DFT results

(100)-oriented Si (2×1 reconstruction, starting termination of one H per dimer atom, subsequent HCl uptake of 3.4 nm⁻²), recoil ejection of Cl from the surface, topmost Cl, bonded to 1 surface Si atom, initial velocity along the outward normal, 1.18 nm² supercell, T = 0 K | r2SCAN molecular dynamics (remark: this method missed its lab check on differences between elements' cohesive energies) | threshold recoil energy (at which the Cl leaves as Cl3Si): 4.65 eV
an extra Y atom in amorphous Ti37Al27C36, relaxed from the largest voids, mean over sites | RPBE on r2SCAN geometries (remark: the same calculation in r2SCAN missed its lab check; a learned potential made the glass; some hops don't start from their lowest state; single hops understate the barrier to diffusion) | lowest single-hop migration barrier: 1.70 eV | saddle-point solution energy of the lowest-barrier hop vs. bulk Y: 1.62 eV
Hf2Si (I4/mcm), off-center O on Si's site | PBEsol + defect scattering theory (remark: not checked against measurements) | average residual resistivity per at.% over crystal directions, dilute limit: 46.8 μΩ cm per at.%
one added water molecule (whole or as two hydroxyls) in amorphous Ga-Zn oxide (Ga:Zn = 1:2), at a site beside a void where it rests at charge 0 as two hydroxyls, with O bonded to Ga at 1.87 Å, Zn at 1.98 Å, and O bonded to Zn at 1.95 Å, Zn at 2.03 Å, Zn at 2.05 Å, Fermi level at the conduction band minimum, against water vapour | DD-PBE0 (remark: a learned potential made the glass; not checked against measurements, and a related check on crystals missed; without dispersion; one site in one model; includes a lasting rearrangement of the glass) | formation energy in charge state 0: -1.81 eV
N occupying the oxygen site in amorphous 3:1:2 In-Ga-Zn oxide, charge +1, as N bonded to an O, with O bonded to Ga at 1.87 Å, In at 2.25 Å, In at 2.40 Å, and N bonded to In at 2.11 Å, In at 2.18 Å, In at 2.18 Å | r2SCAN (remark: a learned potential made the glass; the holes would rather be in the valence band) | O–N distance: 1.552 Å | highest local vibrational mode frequency of the defect (harmonic, frozen host): 761 1/cm | Bader charge on that O atom: -0.95 e | Bader charge on that N atom: -0.85 e
Cl:Si0.5Ge0.5(100)-2×1 with one terminal Cl on each of the two atoms of every dimer, one impact of a neutral 25 eV Ar atom, incident along the normal, aimed at a point 0.1 Å from the middle of the widest gap between the top atoms, on a line that passes 1.85 Å from Ge 1.2 Å below the top and 0.23 Å from Ge 2.5 Å below the top, slab at 0 K, depths below the host's highest atom, negative above it | r2SCAN molecular dynamics (remark: one trajectory, not a mean) | change in potential energy ΔU at t = 37.1 fs: 1.10 eV | change in potential energy ΔU at t = 43.3 fs: 3.54 eV | change in potential energy ΔU at t = 57.2 fs: 17.70 eV | change in potential energy ΔU at t = 70.1 fs: 9.53 eV | change in potential energy ΔU at t = 129.8 fs: 14.77 eV | change in potential energy ΔU at t = 183.8 fs: 14.90 eV
methylated a-SiO2 slab modeling SiOCH, bearing 2.8 Si-CH3 groups and 1.4 OH groups per nm², reaction O-H* + Ru(cymene)(chd) → O-Ru(cymene)(chd·H)* (Ru(cymene)(chd) = (1,3-cyclohexadiene)(p-cymene)ruthenium) at a full inhibitor layer of acetic acid (bound by AcOH + OH* → C2H3O2* + H2O; 0.7 per nm²), 1.45 nm² of surface per supercell | optB88-vdW//r2SCAN+rVV10 (remark: not checked against measurements; one patch of a glass that a learned potential made; the slab may have a lower form) | reaction energy to the adsorbed products, relative to the separated reactants: -0.62 eV
amorphous form of InGaZnO4, O atom (bonded to 1 In, 2 Ga and 1 Zn; 3.75 Å from the defect) at interstitial H (charge -1; as a hydroxyl; nearest metals Ga at 2.3 Å, Ga at 2.4 Å, Zn at 2.4 Å, In at 2.6 Å and Zn at 2.7 Å) | HSE06 on r2SCAN geometries (remark: such values missed their lab check; a learned potential made the glass; it may ionize in a larger cell; metals trap two of the electrons, and in HSE06 such forms are almost never as stable as charge +1; includes a lasting rearrangement of the glass) | oxygen-17 quadrupolar coupling C_Q: 4.05 MHz
O interstitial in an Pt(111)/amorphous Al2O3/Pt(111) stack, at interface 1, 1.2 Å away from the last atomic plane of the electrode, 9.9×10¹³ cm⁻² | r2SCAN (remark: one site in one model; only its sign was checked against measurements) | shift in electron barrier height (positive if the EWF increases): 0.08 eV
LuSi (lutetium monosilicide) (Cmcm), jump of one matrix silicon atom into an adjacent vacant silicon site, migration path of 4.13 Å, initial-to-final site vector (-1, 0, 0) in crystal coordinates | LAK + a wind-force scattering model (remark: the same calculation in r2SCAN missed its lab check; its sign is often wrong in transition metals) | wind effective charge–resistivity product K for current along the hop direction (negative if the atom is pushed with the electrons): -226 uOhm cm
the gas-phase dissociative ionization e⁻ + Ta(allyl)Cl4 → Ta(allyl)Cl3⁺ + Cl + 2 e⁻ | PBE0-D3(BJ)//ωB97X-D3(BJ) (remark: not checked against measurements) | thermochemical onset at 0 K: 10.27 eV
H2O/CoSi2(111), clean surface, Si-Co-Si trilayer termination, intact molecule, surface coverage 0.91 nm^-2 | r2SCAN+rVV10 | surface preparation energy (distortion to the adsorption geometry): 0.04 eV | deformation energy of the adsorbate: 0.02 eV | adsorbate-surface interaction energy E_int at the adsorbed geometry: -0.59 eV | nonlocal correlation contribution to the adsorption energy (dispersion): -0.13 eV | ΔZPE of adsorption: 0.08 eV | harmonic wavenumber of the highest-frequency adsorbate mode: 3640 1/cm
otherwise H-covered diamond(001)-2×1, reaction C2H4(g) → C2H4* (addition to dangling bonds; one C atom bonds to the bare site) at a bare C atom, H bonded to a neighbouring C, A = 1.01 nm² per cell | r2SCAN+rVV10 | product-state bond length of the newly formed C–C bond: 1.57 Å
first TS along the Si-N cleavage path for attack of H3PO4 on the silicon nitride model cluster Si(NH2)2F-N(SiH3)2 (solvent: water), 3 further explicit waters, etchant at 1 mol/L, associative path; at this point: Si-O forms | ωB97M-V/SMD//B3LYP-D4 | Wiberg bond order (WBO) of the silicon–nitrogen bond to the leaving group: 0.77 | IAO charge on the central Si atom: 1.83 e | IAO atomic charge on the departing N atom: -1.33 e | bond order (Wiberg) of the nascent Si–O bond: 0.16
surface-bound HCN on (10-11)-oriented hexagonal MoSi2 with silicon termination | r2SCAN+rVV10//rev-vdW-DF2 (remark: the same calculation in rev-vdW-DF2 missed its lab check on binding energies) | Gibbs adsorption energy within the harmonic approximation at 200 °C and 10 Pa: -0.95 eV | Gibbs adsorption energy within the harmonic approximation at 300 °C and 10 Pa: -0.68 eV | Gibbs adsorption energy within the harmonic approximation at 400 °C and 10 Pa: -0.41 eV
SbCl(OH)3- + Cl- + H+ = SbCl2(OH)2- + H2O (aqueous) | ωB97M-V/SMD//B3LYP-D4 with no outer waters and a literature proton hydration energy (remark: not checked against measurements, and ωB97M-V/SMD's mean absolute error on binding constants is 8.1 log units) | logarithmic equilibrium constant log K at 25 °C: 8.6 | standard free energy of reaction (ΔG°_r, 25 °C): -49.0 kJ/mol
c-C(CH2CH3)CH2CH2CHCHCH/Ru(10-11) | r2SCAN+rVV10//rev-vdW-DF2 (remark: the same calculation in rev-vdW-DF2 missed its lab check on binding energies) | Gibbs adsorption energy within the harmonic approximation at 200 °C and 10 Pa: -1.95 eV | Gibbs adsorption energy within the harmonic approximation at 300 °C and 10 Pa: -1.65 eV | Gibbs adsorption energy within the harmonic approximation at 400 °C and 10 Pa: -1.35 eV
reaction of HF with Ge(OH)3–SiH3 (model compound for SiGe) that cleaves the Ge–Si linkage in aqueous solution, 3 additional explicit water molecules, 1 M etchant, associative mechanism | PBE0-D3(BJ)/SMD//B3LYP-D4 (remark: this method missed its lab check; in ωB97M-V/SMD it lies below a neighboring minimum, so is no barrier from that side) | relative Gibbs free energy of TS1 (Ge-F bond forming and 2 H transfers, 25 °C, separated reactants set to zero): 41.3 kJ/mol | ΔG of TS2 vs. separated reactants (Ge–Si cleavage, 25 °C): 161.8 kJ/mol | free energy of the third transition state (2 hydrogen transfers) relative to the isolated reactants at 25 °C: 157.8 kJ/mol
Mo single atom on pristine 1T-phase HfSe2 monolayer, free-standing, at the saddle point for penetration through the sheet | r2SCAN+rVV10 | out-of-plane distance from the centre plane of the sheet: 0.32 Å | Bader charge on the Mo atom: 0.27 e | local magnetic moment on the Mo atom from Hirshfeld partitioning: 0.00 Bohr magnetons | total magnetic moment: 0 Bohr magnetons | shortest molybdenum–selenium distance: 2.49 Å | shortest molybdenum–hafnium distance: 2.51 Å
free pair of neutral sodium and palladium atoms, lowest electronic state found, head-on collision, vs. center-of-mass energy | scalar-relativistic LDA (remark: not checked against measurements) | turning-point distance for a collision energy of 1 eV: 1.790 Å | turning-point distance for a collision energy of 3 eV: 1.654 Å | turning-point distance for a collision energy of 10 eV: 1.436 Å | turning-point distance for a collision energy of 30 eV: 1.213 Å | turning-point distance for a collision energy of 100 eV: 0.955 Å | turning-point distance for a collision energy of 300 eV: 0.718 Å
α-gallium(III) oxide, Mn_Ga defect | r2SCAN | N_unpaired (q = +3): 1 | N_unpaired (q = +2): 2 | N_unpaired (q = +1): 3 | N_unpaired (q = 0): 4 | N_unpaired (q = -1): 5 | on-site magnetic moment of Mn in the +3 charge state, integrated over the PAW sphere: 2.12 Bohr magnetons
hexagonal La2O3(0001) hydroxylated to 10.0 OH groups/nm², S atom (in C2H5S; bonded to C, and to La of the surface; accepting 4 H bonds from O) of reacted EtSH (split into C2H5S (on La) and H (on O)), θ = 0.83 nm⁻² | HSE06 ΔSCF on r2SCAN+rVV10 geometries (remark: its lab check passed, but had no case like this; one of several forms of this termination; the surface is metastable, as it has a lower form; other products may be lower; a little less sure, as it converged slowly) | S 2p3/2 binding energy (referenced to the vacuum level of the adsorbate-free surface, calibrated to one measured line): 164.85 eV
the gas-phase dissociative electron attachment e⁻ + TaCl2(NMe2) → TaCl(NMe2) + Cl⁻ | CCSD(T)//ωB97X-D3(BJ) (remark: not checked against measurements; a ground state's spin is unsure) | thermochemical onset at 0 K: 1.28 eV
aqueous conversion of C4H7NO4 (singlet, closed by a hydrogen bond from an acidic OH to another of its oxygens, protonated at amine N and carboxyl O) to C4H7NO4 (singlet, protonated at amine N and carboxyl O), ligand, in any protonation state: L-aspartate | ωB97M-V/SMD//B3LYP-D4 with no outer waters (remark: not checked against measurements) | standard Gibbs free energy change at 25 °C: 5.0 kJ/mol